{"formula": "triclinic P4SeO7", "sg": "#2", "case": "at 2 GPa", "xc": "rev-vdW-DF2", "remark": "doubtful", "harmonic mean of the directional hole effective masses [mₑ]": 2.534}
{"formula": "monoclinic Ta2S5", "sg": "#15", "xc": "GGA-PBEsol", "harmonic mean of the directional hole effective masses [mₑ]": 0.232}
{"formula": "VSn2O6", "sg": "P42/mnm", "xc": "r²SCAN", "remark": "not the ground state; doubtful", "harmonic mean of the directional hole effective masses [mₑ]": 3.484}
{"formula": "Rb3TaS4", "sg": "I-43m", "case": "on the lattice of Rb3TaSe4", "xc": "rMGGAC", "harmonic mean of the directional hole effective masses [mₑ]": 2.098}
{"formula": "rhombohedral InGa4Al2N7", "sg": "#160", "xc": "GGA-PBEsol", "harmonic mean of the directional hole effective masses [mₑ]": 0.574}
{"formula": "tetragonal RbNaPo", "sg": "#129", "xc": "GGA-PBEsol", "remark": "doubtful", "harmonic mean of the directional hole effective masses [mₑ]": 0.832}
{"formula": "cubic Sr3PbO4", "sg": "#221", "xc": "r²SCAN", "harmonic mean of the directional hole effective masses [mₑ]": 0.187, "GH [GPa]": 54.66, "Hill-averaged Young's modulus [GPa]": 137.8, "C11 [GPa]": 184.1, "C12 [GPa]": 51.97}
{"formula": "SnCl3Br", "sg": "Pmn21", "case": "at 1 GPa", "xc": "r²SCAN+D3(BJ)", "harmonic mean of the directional hole effective masses [mₑ]": 1.668}
{"formula": "monoclinic Na2BiSbO4", "sg": "#5", "xc": "r²SCAN+D3(BJ)", "harmonic mean of the directional hole effective masses [mₑ]": 1.108}
{"formula": "hexagonal CdSnSeTe", "sg": "#186", "xc": "vdW-DF", "harmonic mean of the directional hole effective masses [mₑ]": 0.307}
{"formula": "monoclinic ScY2AlGaN5", "sg": "#8", "xc": "GGA-PBEsol", "harmonic mean of the directional hole effective masses [mₑ]": 1.911, "GH [GPa]": 43.63, "Hill-averaged Young's modulus [GPa]": 118.4, "VRH Poisson's ratio": 0.357, "longitudinal sound velocity vl (polycrystalline) [km/s]": 6.463}
{"formula": "orthorhombic V2MoO8", "sg": "#35", "xc": "SCAN", "harmonic mean of the directional hole effective masses [mₑ]": 1.874}
{"formula": "Pb2CaB6O12", "sg": "R-3", "xc": "GLLB-SC", "harmonic mean of the directional hole effective masses [mₑ]": 1.873}
{"formula": "tetragonal Pb5S2SeTe2", "sg": "#107", "case": "+0.8% biaxial strain in the (110) plane", "xc": "BLYP", "harmonic mean of the directional hole effective masses [mₑ]": 0.318}
{"formula": "orthorhombic silicon diselenide", "sg": "#72", "case": "-0.75% uniaxial strain along [100]", "xc": "LDA", "harmonic mean of the directional hole effective masses [mₑ]": 1.480}
{"formula": "monoclinic PbMg2SeTe2", "sg": "#8", "xc": "GLLB-SC", "harmonic mean of the directional hole effective masses [mₑ]": 0.788}
{"formula": "hexagonal diamond Si", "sg": "P63/mmc", "case": "+0.75% shear strain between [0001] and [1-100]", "xc": "GGA-PBEsol", "harmonic mean of the directional hole effective masses [mₑ]": 0.262, "strain energy Es [meV atom⁻¹]": 0.167, "σ_shear [GPa]": 0.353, "lab value": "unstrained Si (Fd-3m): hole mass 0.56 m_e (single value)"}
{"formula": "C2H8MnN2O4Te2", "sg": "P21/c", "case": "at 8 GPa", "xc": "HSE06", "remark": "doubtful", "harmonic mean of the directional hole effective masses [mₑ]": 0.743}
{"formula": "monoclinic Ag2ZnSiS4", "sg": "#7", "case": "+1.5% uniaxial strain along [001]", "xc": "r²SCAN", "harmonic mean of the directional hole effective masses [mₑ]": 0.934, "strain energy Es [meV atom⁻¹]": 0.761, "uniaxial stress (+ tensile, − compressive) [GPa]": 0.823}
{"formula": "MgZn3O4", "sg": "Pmc21", "case": "+4.5% shear strain between [010] and [001]", "xc": "r²SCAN+D4", "harmonic mean of the directional hole effective masses [mₑ]": 0.885, "strain energy Es [meV atom⁻¹]": 3.169, "σ_shear [GPa]": 1.859}
{"formula": "orthorhombic strontium pyroniobate", "sg": "#36", "case": "-2% uniaxial strain along [100]", "xc": "r²SCAN", "harmonic mean of the directional hole effective masses [mₑ]": 2.070, "strain energy Es [meV atom⁻¹]": 3.876, "uniaxial stress (+ tensile, − compressive) [GPa]": -4.183}
{"formula": "monoclinic YbHOSe", "sg": "#11", "xc": "r²SCAN", "remark": "doubtful", "harmonic mean of the directional hole effective masses [mₑ]": 0.778}
{"formula": "orthorhombic SnMgSe2", "sg": "#26", "case": "on the lattice of PbMgSe2", "xc": "GGA-PBEsol", "harmonic mean of the directional hole effective masses [mₑ]": 0.885}
{"formula": "rhombohedral Cs3TaSeTe3", "sg": "#160", "xc": "MVS", "harmonic mean of the directional hole effective masses [mₑ]": 1.180}
{"formula": "1T-tin(IV) selenide", "sg": "#164", "case": "+1.5% biaxial strain in the (10-10) plane, other dimensions held", "xc": "r²SCAN+rVV10", "harmonic mean of the directional hole effective masses [mₑ]": 1.127, "strain energy Es [meV atom⁻¹]": 2.655, "average in-plane normal stress (+ tensile, − compressive) [GPa]": 1.125}
{"formula": "trigonal PbZn5S6", "sg": "#156", "xc": "r²SCAN+D3(BJ)", "harmonic mean of the directional hole effective masses [mₑ]": 0.567}
{"formula": "triclinic C14H12N2O4", "sg": "#2", "case": "at 6 GPa", "xc": "LDA", "harmonic mean of the directional hole effective masses [mₑ]": 3.291}
{"formula": "Al7P4As3", "sg": "R3m", "xc": "TASK", "harmonic mean of the directional hole effective masses [mₑ]": 0.462}
{"formula": "monoclinic C2H8CdI2N4O2", "sg": "#14", "xc": "r²SCAN+D3(BJ)", "remark": "doubtful", "harmonic mean of the directional hole effective masses [mₑ]": 2.276}
{"formula": "monoclinic Al6AsP5", "sg": "#8", "case": "+2% uniaxial strain along [001], other dimensions held", "xc": "GGA-PBEsol", "harmonic mean of the directional hole effective masses [mₑ]": 0.327, "strain energy Es [meV atom⁻¹]": 3.765, "uniaxial stress (+ tensile, − compressive) [GPa]": 2.946}
{"formula": "orthorhombic CuCd2GaS4", "sg": "#31", "xc": "mBJ", "harmonic mean of the directional hole effective masses [mₑ]": 1.326}
{"formula": "tetragonal BaAgPS4", "sg": "#82", "xc": "mBJ", "harmonic mean of the directional hole effective masses [mₑ]": 3.131, "median optical transition energy [eV]": 7.570}